Calculated properties

According to r2SCAN+D3(BJ), HfSSnTe3 [Pm] has a mean bond length at the S site for 3-fold coordination of 2.733 Å and a mean bond length at the Te site for 3-fold coordination of 2.922 Å.
At the r2SCAN level, Pb2SSe [Cm] shows a mean bond length at the S site for 3-fold coordination of 2.842 Å.